Simulation summary

Zn₄Se₅O₃ (P-43m, #215) was studied in WC, where its average DOS within approximately ±0.4 eV of the Fermi level equals 0.967 states/eV per atom.
Within r2SCAN+rVV10, Pt₃In₈Ga (Pm-3m, #221) is found to have an average DOS within approximately ±0.4 eV of the Fermi level of 0.313 states/eV per atom.
Within SCAN+rVV10, NbS₂ (R-3m, #166) is found to have an average DOS within approximately ±0.4 eV of the Fermi level of 0.506 states/eV per atom.
Within LDA, tin-site arsenic (5-fold site) in Ba₃Au₈Sn₃ (P-1, #2) (on 1 of 6 sublattice sites) is found to have an average DOS within approximately ±0.4 eV of the Fermi level of 0.403 states/eV per atom.
Within r2SCAN+SOC, barium-site rubidium in double perovskite Ba₂CaReO₆ (Fm-3m, #225) (on 1 of 8 sublattice sites) is found to have an average DOS within approximately ±0.4 eV of the Fermi level of 0.387 states/eV per atom.
Within HSE12s, manganese-site rhenium in MnAl (Pm-3m, #221) (on 1 of 16 sublattice sites) is found to have an average DOS within approximately ±0.4 eV of the Fermi level of 0.332 states/eV per atom, a spin polarisation in the vicinity of the Fermi level of -26.95 %, a net spin magnetization integrated over the cell of 58.84 μ_B and a maximum site-projected spin moment of 4.364 μ_B.
A neutral magnesium antisite on the platinum site (site 1 of 4) in Mg₂ZrPt₉ (P4/mmm, #123) (supercell size: 24 atoms) was studied in OFR2, where its average DOS within approximately ±0.4 eV of the Fermi level equals 0.609 states/eV per atom.
A neutral missing tellurium atom in Pd₅Te (Cmmm, #65) (supercell size: 36 atoms) was studied in r²SCAN, where its average DOS within approximately ±0.4 eV of the Fermi level equals 0.876 states/eV per atom.
A neutral Ni vacancy (site 2 of 3) in CoNi3CuAl5 (P4mm) (40-atom cell) was studied in BEEF-vdW, where its average DOS within approximately ±0.4 eV of the Fermi level equals 0.390 states/eV per atom, its spin polarisation in the vicinity of the Fermi level equals 3.45 %, its net spin magnetization integrated over the cell equals 1.76 μ_B and its maximum site-projected spin moment equals 0.509 μ_B.
A substitutional yttrium impurity in W (Im-3m, #229) (on 1 of 32 sublattice sites) was studied in r²SCAN, where its average DOS within approximately ±0.4 eV of the Fermi level equals 0.399 states/eV per atom.
Tellurium-site chlorine (site 4 of 4) in HfSnS₂Te₂ (P3m1, #156) (on 1 of 12 sublattice sites) was studied in r2SCAN+D3(BJ), where its average DOS within approximately ±0.4 eV of the Fermi level equals 0.289 states/eV per atom.
Within r2SCAN+D3(BJ), Hf₂VS₄Te₂ (C2/m, #12) is found to have an average DOS within approximately ±0.4 eV of the Fermi level of 0.330 states/eV per atom, a spin polarisation in the vicinity of the Fermi level of 61.02 % and a maximum site-projected spin moment of 1.582 μ_B.
Within GGA-PBEsol, carbon-site silicon (site 2 of 2) in ordered Hf₀.₅Ti₁.₅NbC₃ (C2/m, #12) (on 1 of 18 sublattice sites) is found to have an average DOS within approximately ±0.4 eV of the Fermi level of 0.290 states/eV per atom.
Within LAK, a neutral Ga vacancy in MgPd2Ga (Fm-3m) (32-atom cell) is found to have an average DOS within approximately ±0.4 eV of the Fermi level of 0.398 states/eV per atom.
A neutral missing germanium atom in SrAu₃Ge (C2/m, #12) (supercell size: 30 atoms) was studied in vdW-DF3-opt2, where its average DOS within approximately ±0.4 eV of the Fermi level equals 0.358 states/eV per atom.
Within TM, RuAg₆IrPd (Imm2, #44) is found to have an average DOS within approximately ±0.4 eV of the Fermi level of 0.674 states/eV per atom, a spin polarisation in the vicinity of the Fermi level of -22.05 % and a maximum site-projected spin moment of 1.521 μ_B.